Relaxed structures from a DFT study of adsorbed atomic Br on the (0001) surface of Ru (P63/mmc); unreconstructed, on the vicinal (01-19) surface with terraces 10.5 Å wide on average, between A and B steps in turn, one Br per 8.1 Å of step

They can include metastable forms, forms that only their symmetry keeps from distorting, and reference structures, such as a clean host or a free molecule. Many lattices were held, and may come from another functional.

A slab (1 Br and 138 Ru atoms), relaxed in PBEsol with the first 69 atoms held:
139
Lattice="8.0601 0 0 4.0301 21.3647 0 0 0 24.2" pbc="T T F"
Ru 2.687 12.112 5.488
Ru 5.373 12.112 5.488
Ru 8.06 12.112 5.488
Ru 1.343 1.81 5.565
Ru 4.03 1.81 5.565
Ru 6.717 1.81 5.565
Ru 4.03 14.392 5.949
Ru 6.717 14.392 5.949
Ru 9.403 14.392 5.949
Ru 2.687 4.09 6.026
Ru 5.373 4.09 6.026
Ru 8.06 4.09 6.026
Ru 5.373 16.673 6.41
Ru 8.06 16.673 6.41
Ru 10.747 16.673 6.41
Ru 1.343 6.371 6.487
Ru 4.03 6.371 6.487
Ru 6.717 6.371 6.487
Ru 2.687 8.651 6.949
Ru 5.373 8.651 6.949
Ru 8.06 8.651 6.949
Ru 4.03 18.954 6.872
Ru 6.717 18.954 6.872
Ru 9.403 18.954 6.872
Ru 5.373 21.234 7.333
Ru 8.06 21.234 7.333
Ru 10.747 21.234 7.333
Ru 4.03 10.932 7.41
Ru 6.717 10.932 7.41
Ru 9.403 10.932 7.41
Ru 2.687 2.15 7.794
Ru 5.373 2.15 7.794
Ru 8.06 2.15 7.794
Ru 2.687 13.213 7.871
Ru 5.373 13.213 7.871
Ru 8.06 13.213 7.871
Ru 1.343 4.431 8.255
Ru 4.03 4.431 8.255
Ru 6.717 4.431 8.255
Ru 4.03 15.493 8.332
Ru 6.717 15.493 8.332
Ru 9.403 15.493 8.332
Ru 2.687 6.711 8.717
Ru 5.373 6.711 8.717
Ru 8.06 6.711 8.717
Ru 5.373 17.774 8.793
Ru 8.06 17.774 8.793
Ru 10.747 17.774 8.793
Ru 4.03 8.992 9.178
Ru 6.717 8.992 9.178
Ru 9.403 8.992 9.178
Ru 4.03 20.054 9.255
Ru 6.717 20.054 9.255
Ru 9.403 20.054 9.255
Ru 2.687 11.272 9.639
Ru 5.373 11.272 9.639
Ru 8.06 11.272 9.639
Ru 1.343 0.97 9.716
Ru 4.03 0.97 9.716
Ru 6.717 0.97 9.716
Ru 4.03 13.553 10.1
Ru 6.717 13.553 10.1
Ru 9.403 13.553 10.1
Ru 2.687 3.251 10.177
Ru 5.373 3.251 10.177
Ru 8.06 3.251 10.177
Ru 5.373 15.834 10.562
Ru 8.06 15.834 10.562
Ru 10.747 15.834 10.562
Ru 1.343 5.529 10.637
Ru 4.03 5.529 10.636
Ru 6.717 5.529 10.636
Ru 4.027 18.118 11.01
Ru 6.72 18.118 11.01
Ru 9.403 18.125 11.008
Ru 2.686 7.819 11.092
Ru 5.373 7.819 11.091
Ru 8.06 7.819 11.092
Ru 5.373 20.416 11.492
Ru 8.059 20.416 11.492
Ru 10.748 20.416 11.492
Ru 4.027 10.11 11.557
Ru 6.72 10.11 11.557
Ru 9.403 10.112 11.558
Ru 2.685 1.312 11.965
Ru 5.373 1.311 11.965
Ru 8.062 1.312 11.965
Ru 2.685 12.372 12.04
Ru 5.373 12.372 12.044
Ru 8.062 12.372 12.04
Ru 1.343 3.586 12.426
Ru 4.029 3.585 12.425
Ru 6.717 3.585 12.425
Ru 4.038 14.658 12.516
Ru 6.709 14.658 12.516
Ru 9.403 14.656 12.493
Ru 2.688 5.86 12.875
Ru 5.373 5.861 12.874
Ru 8.059 5.86 12.875
Ru 5.373 16.93 12.937
Ru 8.058 16.932 12.947
Ru 10.749 16.932 12.947
Ru 4.03 8.132 13.316
Ru 6.717 8.132 13.316
Ru 9.403 8.132 13.321
Ru 4.034 19.218 13.395
Ru 6.713 19.218 13.395
Ru 9.403 19.217 13.393
Ru 2.688 10.458 13.823
Ru 5.373 10.455 13.818
Ru 8.059 10.458 13.823
Ru 1.343 0.164 13.881
Ru 4.028 0.167 13.879
Ru 6.718 0.167 13.879
Ru 4.065 12.714 14.186
Ru 6.682 12.714 14.186
Ru 9.403 12.717 14.213
Ru 2.686 2.428 14.271
Ru 5.373 2.426 14.271
Ru 8.06 2.428 14.271
Ru 5.373 15.006 14.644
Ru 1.343 4.694 14.726
Ru 4.031 4.688 14.726
Ru 6.716 4.688 14.726
Ru 8.04 15.013 14.668
Ru 10.767 15.013 14.668
Ru 4.038 17.322 15.096
Ru 6.709 17.322 15.096
Ru 9.403 17.368 15.094
Ru 2.688 7.004 15.162
Ru 5.373 7.004 15.16
Ru 8.059 7.004 15.162
Ru 5.373 19.472 15.503
Ru 8.053 19.487 15.496
Ru 10.754 19.487 15.496
Ru 4.027 9.163 15.579
Ru 6.72 9.163 15.579
Ru 9.403 9.157 15.583
Br 9.403 13.905 16.502

A slab (1 Br and 138 Ru atoms), relaxed in PBEsol with the first 69 atoms held:
139
Lattice="8.0601 0 0 4.0301 21.3647 0 0 0 24.2" pbc="T T F"
Ru 2.687 12.112 5.488
Ru 5.373 12.112 5.488
Ru 8.06 12.112 5.488
Ru 1.343 1.81 5.565
Ru 4.03 1.81 5.565
Ru 6.717 1.81 5.565
Ru 4.03 14.392 5.949
Ru 6.717 14.392 5.949
Ru 9.403 14.392 5.949
Ru 2.687 4.09 6.026
Ru 5.373 4.09 6.026
Ru 8.06 4.09 6.026
Ru 5.373 16.673 6.41
Ru 8.06 16.673 6.41
Ru 10.747 16.673 6.41
Ru 1.343 6.371 6.487
Ru 4.03 6.371 6.487
Ru 6.717 6.371 6.487
Ru 2.687 8.651 6.949
Ru 5.373 8.651 6.949
Ru 8.06 8.651 6.949
Ru 4.03 18.954 6.872
Ru 6.717 18.954 6.872
Ru 9.403 18.954 6.872
Ru 5.373 21.234 7.333
Ru 8.06 21.234 7.333
Ru 10.747 21.234 7.333
Ru 4.03 10.932 7.41
Ru 6.717 10.932 7.41
Ru 9.403 10.932 7.41
Ru 2.687 2.15 7.794
Ru 5.373 2.15 7.794
Ru 8.06 2.15 7.794
Ru 2.687 13.213 7.871
Ru 5.373 13.213 7.871
Ru 8.06 13.213 7.871
Ru 1.343 4.431 8.255
Ru 4.03 4.431 8.255
Ru 6.717 4.431 8.255
Ru 4.03 15.493 8.332
Ru 6.717 15.493 8.332
Ru 9.403 15.493 8.332
Ru 2.687 6.711 8.717
Ru 5.373 6.711 8.717
Ru 8.06 6.711 8.717
Ru 5.373 17.774 8.793
Ru 8.06 17.774 8.793
Ru 10.747 17.774 8.793
Ru 4.03 8.992 9.178
Ru 6.717 8.992 9.178
Ru 9.403 8.992 9.178
Ru 4.03 20.054 9.255
Ru 6.717 20.054 9.255
Ru 9.403 20.054 9.255
Ru 2.687 11.272 9.639
Ru 5.373 11.272 9.639
Ru 8.06 11.272 9.639
Ru 1.343 0.97 9.716
Ru 4.03 0.97 9.716
Ru 6.717 0.97 9.716
Ru 4.03 13.553 10.1
Ru 6.717 13.553 10.1
Ru 9.403 13.553 10.1
Ru 2.687 3.251 10.177
Ru 5.373 3.251 10.177
Ru 8.06 3.251 10.177
Ru 5.373 15.834 10.562
Ru 8.06 15.834 10.562
Ru 10.747 15.834 10.562
Ru 1.343 5.529 10.638
Ru 4.029 5.531 10.633
Ru 6.718 5.531 10.633
Ru 4.028 18.122 11.012
Ru 6.719 18.122 11.012
Ru 9.403 18.117 11.01
Ru 2.687 7.82 11.091
Ru 5.373 7.823 11.09
Ru 8.06 7.82 11.091
Ru 5.373 20.398 11.493
Ru 8.053 20.417 11.492
Ru 10.754 20.417 11.492
Ru 4.029 10.115 11.558
Ru 6.718 10.115 11.558
Ru 9.403 10.117 11.559
Ru 2.696 1.315 11.968
Ru 5.373 1.316 11.957
Ru 8.051 1.315 11.968
Ru 2.687 12.379 12.036
Ru 5.373 12.379 12.035
Ru 8.06 12.379 12.036
Ru 1.343 3.593 12.431
Ru 4.036 3.589 12.426
Ru 6.711 3.589 12.426
Ru 4.03 14.652 12.513
Ru 6.717 14.652 12.513
Ru 9.403 14.654 12.513
Ru 2.684 5.865 12.873
Ru 5.373 5.87 12.878
Ru 8.062 5.865 12.873
Ru 5.373 16.926 12.943
Ru 8.062 16.92 12.943
Ru 10.745 16.92 12.943
Ru 4.031 8.142 13.319
Ru 6.716 8.142 13.319
Ru 9.403 8.144 13.319
Ru 4.033 19.211 13.404
Ru 6.714 19.211 13.404
Ru 9.403 19.206 13.385
Ru 2.686 10.467 13.825
Ru 5.373 10.464 13.825
Ru 8.06 10.467 13.825
Ru 4.059 0.139 13.866
Ru 6.688 0.139 13.866
Ru 1.343 0.15 13.855
Ru 4.03 12.735 14.203
Ru 6.716 12.735 14.203
Ru 9.403 12.738 14.205
Ru 2.71 2.437 14.288
Ru 5.373 2.426 14.263
Ru 8.037 2.437 14.288
Ru 5.373 14.996 14.646
Ru 8.06 14.991 14.649
Ru 10.747 14.991 14.649
Ru 1.343 4.726 14.73
Ru 4.034 4.711 14.722
Ru 6.713 4.711 14.722
Ru 4.032 17.303 15.098
Ru 6.715 17.303 15.098
Ru 9.403 17.313 15.094
Ru 2.687 7.013 15.163
Ru 5.373 7.012 15.163
Ru 8.059 7.013 15.163
Ru 5.373 19.434 15.527
Ru 8.07 19.46 15.501
Ru 10.737 19.46 15.501
Ru 4.03 9.171 15.584
Ru 6.716 9.171 15.584
Ru 9.403 9.17 15.585
Br 1.343 1.263 16.154

A slab (1 Br and 138 Ru atoms), relaxed in PBEsol with the first 69 atoms held:
139
Lattice="8.0601 0 0 4.0301 21.3647 0 0 0 24.2" pbc="T T F"
Ru 2.687 12.112 5.488
Ru 5.373 12.112 5.488
Ru 8.06 12.112 5.488
Ru 1.343 1.81 5.565
Ru 4.03 1.81 5.565
Ru 6.717 1.81 5.565
Ru 4.03 14.392 5.949
Ru 6.717 14.392 5.949
Ru 9.403 14.392 5.949
Ru 2.687 4.09 6.026
Ru 5.373 4.09 6.026
Ru 8.06 4.09 6.026
Ru 5.373 16.673 6.41
Ru 8.06 16.673 6.41
Ru 10.747 16.673 6.41
Ru 1.343 6.371 6.487
Ru 4.03 6.371 6.487
Ru 6.717 6.371 6.487
Ru 2.687 8.651 6.949
Ru 5.373 8.651 6.949
Ru 8.06 8.651 6.949
Ru 4.03 18.954 6.872
Ru 6.717 18.954 6.872
Ru 9.403 18.954 6.872
Ru 5.373 21.234 7.333
Ru 8.06 21.234 7.333
Ru 10.747 21.234 7.333
Ru 4.03 10.932 7.41
Ru 6.717 10.932 7.41
Ru 9.403 10.932 7.41
Ru 2.687 2.15 7.794
Ru 5.373 2.15 7.794
Ru 8.06 2.15 7.794
Ru 2.687 13.213 7.871
Ru 5.373 13.213 7.871
Ru 8.06 13.213 7.871
Ru 1.343 4.431 8.255
Ru 4.03 4.431 8.255
Ru 6.717 4.431 8.255
Ru 4.03 15.493 8.332
Ru 6.717 15.493 8.332
Ru 9.403 15.493 8.332
Ru 2.687 6.711 8.717
Ru 5.373 6.711 8.717
Ru 8.06 6.711 8.717
Ru 5.373 17.774 8.793
Ru 8.06 17.774 8.793
Ru 10.747 17.774 8.793
Ru 4.03 8.992 9.178
Ru 6.717 8.992 9.178
Ru 9.403 8.992 9.178
Ru 4.03 20.054 9.255
Ru 6.717 20.054 9.255
Ru 9.403 20.054 9.255
Ru 2.687 11.272 9.639
Ru 5.373 11.272 9.639
Ru 8.06 11.272 9.639
Ru 1.343 0.97 9.716
Ru 4.03 0.97 9.716
Ru 6.717 0.97 9.716
Ru 4.03 13.553 10.1
Ru 6.717 13.553 10.1
Ru 9.403 13.553 10.1
Ru 2.687 3.251 10.177
Ru 5.373 3.251 10.177
Ru 8.06 3.251 10.177
Ru 5.373 15.834 10.562
Ru 8.06 15.834 10.562
Ru 10.747 15.834 10.562
Ru 1.346 5.532 10.639
Ru 4.03 5.531 10.632
Ru 6.715 5.532 10.639
Ru 4.03 18.118 11.008
Ru 6.716 18.12 11.01
Ru 9.404 18.12 11.01
Ru 2.687 7.819 11.101
Ru 5.373 7.819 11.101
Ru 8.06 7.822 11.101
Ru 5.373 20.411 11.492
Ru 8.06 20.414 11.493
Ru 10.747 20.411 11.492
Ru 4.03 10.112 11.566
Ru 6.716 10.116 11.552
Ru 9.404 10.116 11.552
Ru 2.686 1.307 11.964
Ru 5.374 1.307 11.964
Ru 8.06 1.31 11.964
Ru 2.689 12.379 12.037
Ru 5.371 12.379 12.037
Ru 8.06 12.379 12.032
Ru 1.341 3.585 12.429
Ru 4.03 3.586 12.429
Ru 6.719 3.585 12.429
Ru 4.03 14.652 12.515
Ru 6.717 14.655 12.51
Ru 9.403 14.655 12.51
Ru 2.682 5.861 12.886
Ru 5.378 5.861 12.886
Ru 8.06 5.861 12.873
Ru 5.373 16.925 12.943
Ru 8.06 16.925 12.942
Ru 10.747 16.925 12.943
Ru 4.03 8.141 13.309
Ru 6.723 8.135 13.328
Ru 9.397 8.135 13.328
Ru 4.03 19.211 13.396
Ru 6.717 19.21 13.396
Ru 9.403 19.21 13.396
Ru 2.685 10.478 13.824
Ru 5.376 10.478 13.824
Ru 8.06 10.466 13.833
Ru 1.341 0.154 13.879
Ru 4.03 0.158 13.878
Ru 6.719 0.154 13.879
Ru 4.03 12.74 14.206
Ru 6.72 12.74 14.203
Ru 9.401 12.74 14.203
Ru 2.685 2.418 14.269
Ru 5.375 2.418 14.269
Ru 8.06 2.418 14.27
Ru 8.06 14.994 14.649
Ru 4.03 4.65 14.711
Ru 1.337 4.678 14.724
Ru 6.723 4.678 14.724
Ru 5.375 14.997 14.65
Ru 10.746 14.997 14.65
Ru 4.03 17.307 15.097
Ru 6.717 17.306 15.097
Ru 9.403 17.306 15.097
Ru 2.674 6.981 15.181
Ru 5.386 6.981 15.181
Ru 8.06 7.008 15.16
Ru 5.374 19.461 15.499
Ru 8.06 19.46 15.499
Ru 10.747 19.461 15.499
Ru 4.03 9.224 15.566
Ru 6.753 9.206 15.572
Ru 9.367 9.206 15.572
Br 4.03 7.409 17.346

A slab (1 Br and 138 Ru atoms), relaxed in PBEsol with the first 69 atoms held:
139
Lattice="8.0601 0 0 4.0301 21.3647 0 0 0 24.2" pbc="T T F"
Ru 2.687 12.112 5.488
Ru 5.373 12.112 5.488
Ru 8.06 12.112 5.488
Ru 1.343 1.81 5.565
Ru 4.03 1.81 5.565
Ru 6.717 1.81 5.565
Ru 4.03 14.392 5.949
Ru 6.717 14.392 5.949
Ru 9.403 14.392 5.949
Ru 2.687 4.09 6.026
Ru 5.373 4.09 6.026
Ru 8.06 4.09 6.026
Ru 5.373 16.673 6.41
Ru 8.06 16.673 6.41
Ru 10.747 16.673 6.41
Ru 1.343 6.371 6.487
Ru 4.03 6.371 6.487
Ru 6.717 6.371 6.487
Ru 2.687 8.651 6.949
Ru 5.373 8.651 6.949
Ru 8.06 8.651 6.949
Ru 4.03 18.954 6.872
Ru 6.717 18.954 6.872
Ru 9.403 18.954 6.872
Ru 5.373 21.234 7.333
Ru 8.06 21.234 7.333
Ru 10.747 21.234 7.333
Ru 4.03 10.932 7.41
Ru 6.717 10.932 7.41
Ru 9.403 10.932 7.41
Ru 2.687 2.15 7.794
Ru 5.373 2.15 7.794
Ru 8.06 2.15 7.794
Ru 2.687 13.213 7.871
Ru 5.373 13.213 7.871
Ru 8.06 13.213 7.871
Ru 1.343 4.431 8.255
Ru 4.03 4.431 8.255
Ru 6.717 4.431 8.255
Ru 4.03 15.493 8.332
Ru 6.717 15.493 8.332
Ru 9.403 15.493 8.332
Ru 2.687 6.711 8.717
Ru 5.373 6.711 8.717
Ru 8.06 6.711 8.717
Ru 5.373 17.774 8.793
Ru 8.06 17.774 8.793
Ru 10.747 17.774 8.793
Ru 4.03 8.992 9.178
Ru 6.717 8.992 9.178
Ru 9.403 8.992 9.178
Ru 4.03 20.054 9.255
Ru 6.717 20.054 9.255
Ru 9.403 20.054 9.255
Ru 2.687 11.272 9.639
Ru 5.373 11.272 9.639
Ru 8.06 11.272 9.639
Ru 1.343 0.97 9.716
Ru 4.03 0.97 9.716
Ru 6.717 0.97 9.716
Ru 4.03 13.553 10.1
Ru 6.717 13.553 10.1
Ru 9.403 13.553 10.1
Ru 2.687 3.251 10.177
Ru 5.373 3.251 10.177
Ru 8.06 3.251 10.177
Ru 5.373 15.834 10.562
Ru 8.06 15.834 10.562
Ru 10.747 15.834 10.562
Ru 1.343 5.531 10.637
Ru 4.03 5.531 10.637
Ru 6.717 5.53 10.638
Ru 4.029 18.118 11.014
Ru 6.717 18.116 11.007
Ru 9.405 18.118 11.014
Ru 2.687 7.819 11.093
Ru 5.373 7.82 11.092
Ru 8.061 7.82 11.092
Ru 5.372 20.413 11.497
Ru 8.061 20.413 11.497
Ru 10.747 20.412 11.506
Ru 4.029 10.112 11.559
Ru 6.717 10.112 11.556
Ru 9.404 10.112 11.559
Ru 2.687 1.308 11.966
Ru 5.376 1.311 11.96
Ru 8.058 1.311 11.96
Ru 2.687 12.376 12.033
Ru 5.373 12.373 12.035
Ru 8.061 12.373 12.035
Ru 1.344 3.586 12.425
Ru 4.03 3.586 12.425
Ru 6.717 3.583 12.425
Ru 6.717 14.645 12.519
Ru 4.03 14.653 12.512
Ru 9.404 14.653 12.512
Ru 2.687 5.86 12.876
Ru 5.374 5.863 12.876
Ru 8.06 5.863 12.876
Ru 10.747 16.915 12.948
Ru 5.38 16.919 12.952
Ru 8.053 16.919 12.952
Ru 4.03 8.135 13.321
Ru 6.717 8.139 13.32
Ru 9.403 8.135 13.321
Ru 4.045 19.213 13.39
Ru 6.717 19.213 13.385
Ru 9.388 19.213 13.39
Ru 2.687 10.46 13.821
Ru 5.373 10.457 13.824
Ru 8.06 10.457 13.824
Ru 1.343 0.161 13.883
Ru 4.031 0.161 13.883
Ru 6.717 0.178 13.909
Ru 4.031 12.733 14.203
Ru 6.717 12.723 14.202
Ru 9.403 12.733 14.203
Ru 2.687 2.433 14.269
Ru 5.374 2.426 14.273
Ru 8.059 2.426 14.273
Ru 5.375 14.983 14.644
Ru 8.059 14.983 14.644
Ru 10.747 14.957 14.643
Ru 1.343 4.694 14.726
Ru 4.03 4.694 14.726
Ru 6.717 4.688 14.724
Ru 4.044 17.297 15.106
Ru 6.717 17.322 15.089
Ru 9.389 17.297 15.106
Ru 2.687 7.003 15.161
Ru 5.373 7.007 15.163
Ru 8.061 7.007 15.163
Ru 5.419 19.484 15.495
Ru 8.015 19.484 15.495
Ru 10.747 19.57 15.465
Ru 4.03 9.164 15.583
Ru 6.717 9.163 15.584
Ru 9.404 9.164 15.583
Br 10.747 17.768 17.263

A slab (1 Br and 138 Ru atoms), relaxed in PBEsol with the first 69 atoms held:
139
Lattice="8.0601 0 0 4.0301 21.3647 0 0 0 24.2" pbc="T T F"
Ru 2.687 12.112 5.488
Ru 5.373 12.112 5.488
Ru 8.06 12.112 5.488
Ru 1.343 1.81 5.565
Ru 4.03 1.81 5.565
Ru 6.717 1.81 5.565
Ru 4.03 14.392 5.949
Ru 6.717 14.392 5.949
Ru 9.403 14.392 5.949
Ru 2.687 4.09 6.026
Ru 5.373 4.09 6.026
Ru 8.06 4.09 6.026
Ru 5.373 16.673 6.41
Ru 8.06 16.673 6.41
Ru 10.747 16.673 6.41
Ru 1.343 6.371 6.487
Ru 4.03 6.371 6.487
Ru 6.717 6.371 6.487
Ru 2.687 8.651 6.949
Ru 5.373 8.651 6.949
Ru 8.06 8.651 6.949
Ru 4.03 18.954 6.872
Ru 6.717 18.954 6.872
Ru 9.403 18.954 6.872
Ru 5.373 21.234 7.333
Ru 8.06 21.234 7.333
Ru 10.747 21.234 7.333
Ru 4.03 10.932 7.41
Ru 6.717 10.932 7.41
Ru 9.403 10.932 7.41
Ru 2.687 2.15 7.794
Ru 5.373 2.15 7.794
Ru 8.06 2.15 7.794
Ru 2.687 13.213 7.871
Ru 5.373 13.213 7.871
Ru 8.06 13.213 7.871
Ru 1.343 4.431 8.255
Ru 4.03 4.431 8.255
Ru 6.717 4.431 8.255
Ru 4.03 15.493 8.332
Ru 6.717 15.493 8.332
Ru 9.403 15.493 8.332
Ru 2.687 6.711 8.717
Ru 5.373 6.711 8.717
Ru 8.06 6.711 8.717
Ru 5.373 17.774 8.793
Ru 8.06 17.774 8.793
Ru 10.747 17.774 8.793
Ru 4.03 8.992 9.178
Ru 6.717 8.992 9.178
Ru 9.403 8.992 9.178
Ru 4.03 20.054 9.255
Ru 6.717 20.054 9.255
Ru 9.403 20.054 9.255
Ru 2.687 11.272 9.639
Ru 5.373 11.272 9.639
Ru 8.06 11.272 9.639
Ru 1.343 0.97 9.716
Ru 4.03 0.97 9.716
Ru 6.717 0.97 9.716
Ru 4.03 13.553 10.1
Ru 6.717 13.553 10.1
Ru 9.403 13.553 10.1
Ru 2.687 3.251 10.177
Ru 5.373 3.251 10.177
Ru 8.06 3.251 10.177
Ru 5.373 15.834 10.562
Ru 8.06 15.834 10.562
Ru 10.747 15.834 10.562
Ru 1.343 5.531 10.637
Ru 4.03 5.53 10.638
Ru 6.717 5.531 10.637
Ru 4.03 18.12 11.009
Ru 6.716 18.122 11.01
Ru 9.404 18.122 11.01
Ru 2.688 7.819 11.091
Ru 5.373 7.819 11.091
Ru 8.06 7.816 11.091
Ru 4.03 10.111 11.55
Ru 5.373 20.413 11.495
Ru 8.06 20.417 11.494
Ru 10.747 20.413 11.495
Ru 6.715 10.11 11.56
Ru 9.405 10.11 11.56
Ru 2.686 1.311 11.966
Ru 5.374 1.311 11.966
Ru 8.06 1.312 11.964
Ru 2.688 12.384 12.042
Ru 5.372 12.384 12.042
Ru 8.06 12.381 12.052
Ru 1.345 3.589 12.426
Ru 4.03 3.586 12.427
Ru 6.715 3.589 12.426
Ru 4.03 14.653 12.514
Ru 6.714 14.656 12.51
Ru 9.406 14.656 12.51
Ru 2.685 5.865 12.882
Ru 5.375 5.865 12.882
Ru 8.06 5.855 12.878
Ru 5.375 16.925 12.946
Ru 8.06 16.931 12.943
Ru 10.745 16.925 12.946
Ru 6.718 8.133 13.316
Ru 9.402 8.133 13.316
Ru 4.03 8.153 13.324
Ru 4.03 19.214 13.395
Ru 6.718 19.215 13.396
Ru 9.402 19.215 13.396
Ru 2.669 10.448 13.773
Ru 5.391 10.448 13.773
Ru 8.06 10.462 13.805
Ru 1.344 0.16 13.884
Ru 4.03 0.162 13.879
Ru 6.717 0.16 13.884
Ru 4.03 12.72 14.248
Ru 6.741 12.744 14.206
Ru 9.38 12.744 14.206
Ru 2.685 2.427 14.27
Ru 5.375 2.427 14.27
Ru 8.06 2.432 14.271
Ru 5.38 15.015 14.649
Ru 8.06 14.993 14.65
Ru 10.74 15.015 14.649
Ru 1.34 4.681 14.727
Ru 4.03 4.7 14.729
Ru 6.72 4.681 14.727
Ru 4.03 17.314 15.098
Ru 6.715 17.309 15.098
Ru 9.406 17.309 15.098
Ru 2.699 7.022 15.162
Ru 5.361 7.022 15.162
Ru 8.06 7.023 15.16
Ru 5.375 19.468 15.498
Ru 8.06 19.466 15.5
Ru 10.745 19.468 15.498
Ru 4.03 9.197 15.624
Ru 6.729 9.164 15.58
Ru 9.391 9.164 15.58
Br 4.03 11.558 16.536

A slab (1 Br and 138 Ru atoms), relaxed in PBEsol with the first 69 atoms held:
139
Lattice="8.0601 0 0 4.0301 21.3647 0 0 0 24.2" pbc="T T F"
Ru 2.687 12.112 5.488
Ru 5.373 12.112 5.488
Ru 8.06 12.112 5.488
Ru 1.343 1.81 5.565
Ru 4.03 1.81 5.565
Ru 6.717 1.81 5.565
Ru 4.03 14.392 5.949
Ru 6.717 14.392 5.949
Ru 9.403 14.392 5.949
Ru 2.687 4.09 6.026
Ru 5.373 4.09 6.026
Ru 8.06 4.09 6.026
Ru 5.373 16.673 6.41
Ru 8.06 16.673 6.41
Ru 10.747 16.673 6.41
Ru 1.343 6.371 6.487
Ru 4.03 6.371 6.487
Ru 6.717 6.371 6.487
Ru 2.687 8.651 6.949
Ru 5.373 8.651 6.949
Ru 8.06 8.651 6.949
Ru 4.03 18.954 6.872
Ru 6.717 18.954 6.872
Ru 9.403 18.954 6.872
Ru 5.373 21.234 7.333
Ru 8.06 21.234 7.333
Ru 10.747 21.234 7.333
Ru 4.03 10.932 7.41
Ru 6.717 10.932 7.41
Ru 9.403 10.932 7.41
Ru 2.687 2.15 7.794
Ru 5.373 2.15 7.794
Ru 8.06 2.15 7.794
Ru 2.687 13.213 7.871
Ru 5.373 13.213 7.871
Ru 8.06 13.213 7.871
Ru 1.343 4.431 8.255
Ru 4.03 4.431 8.255
Ru 6.717 4.431 8.255
Ru 4.03 15.493 8.332
Ru 6.717 15.493 8.332
Ru 9.403 15.493 8.332
Ru 2.687 6.711 8.717
Ru 5.373 6.711 8.717
Ru 8.06 6.711 8.717
Ru 5.373 17.774 8.793
Ru 8.06 17.774 8.793
Ru 10.747 17.774 8.793
Ru 4.03 8.992 9.178
Ru 6.717 8.992 9.178
Ru 9.403 8.992 9.178
Ru 4.03 20.054 9.255
Ru 6.717 20.054 9.255
Ru 9.403 20.054 9.255
Ru 2.687 11.272 9.639
Ru 5.373 11.272 9.639
Ru 8.06 11.272 9.639
Ru 1.343 0.97 9.716
Ru 4.03 0.97 9.716
Ru 6.717 0.97 9.716
Ru 4.03 13.553 10.1
Ru 6.717 13.553 10.1
Ru 9.403 13.553 10.1
Ru 2.687 3.251 10.177
Ru 5.373 3.251 10.177
Ru 8.06 3.251 10.177
Ru 5.373 15.834 10.562
Ru 8.06 15.834 10.562
Ru 10.747 15.834 10.562
Ru 1.343 5.53 10.636
Ru 4.03 5.53 10.637
Ru 6.717 5.53 10.637
Ru 4.027 18.116 11
Ru 6.72 18.116 11
Ru 9.403 18.12 11.015
Ru 2.685 7.82 11.093
Ru 5.373 7.821 11.092
Ru 8.061 7.82 11.093
Ru 5.373 20.413 11.494
Ru 8.058 20.414 11.503
Ru 10.748 20.414 11.503
Ru 4.029 10.113 11.557
Ru 6.718 10.113 11.557
Ru 9.403 10.114 11.559
Ru 2.69 1.31 11.968
Ru 5.373 1.314 11.96
Ru 8.057 1.31 11.968
Ru 2.687 12.377 12.035
Ru 5.373 12.376 12.038
Ru 8.06 12.377 12.035
Ru 1.343 3.587 12.426
Ru 4.03 3.584 12.426
Ru 6.717 3.584 12.426
Ru 4.027 14.652 12.514
Ru 6.72 14.652 12.514
Ru 9.403 14.65 12.508
Ru 2.687 5.863 12.876
Ru 5.373 5.864 12.876
Ru 8.06 5.863 12.876
Ru 5.373 16.926 12.952
Ru 8.065 16.92 12.951
Ru 10.742 16.92 12.951
Ru 4.031 8.139 13.319
Ru 6.716 8.139 13.319
Ru 9.403 8.137 13.322
Ru 4.047 19.214 13.38
Ru 6.7 19.214 13.38
Ru 9.403 19.215 13.38
Ru 2.688 10.463 13.825
Ru 5.373 10.457 13.822
Ru 8.058 10.463 13.825
Ru 1.343 0.158 13.88
Ru 4.024 0.163 13.893
Ru 6.723 0.163 13.893
Ru 4.027 12.732 14.202
Ru 6.72 12.732 14.202
Ru 9.403 12.736 14.208
Ru 2.688 2.428 14.272
Ru 5.373 2.42 14.275
Ru 8.058 2.428 14.272
Ru 5.373 15 14.648
Ru 8.055 14.985 14.644
Ru 10.752 14.985 14.644
Ru 1.343 4.694 14.727
Ru 4.03 4.691 14.725
Ru 6.717 4.691 14.725
Ru 4.058 17.292 15.079
Ru 6.689 17.292 15.079
Ru 9.403 17.31 15.114
Ru 2.686 7.008 15.162
Ru 5.373 7.006 15.162
Ru 8.061 7.008 15.162
Ru 5.373 19.456 15.491
Ru 8.033 19.535 15.499
Ru 10.774 19.535 15.499
Ru 4.03 9.164 15.584
Ru 6.717 9.164 15.584
Ru 9.403 9.168 15.585
Br 9.403 18.574 17.414
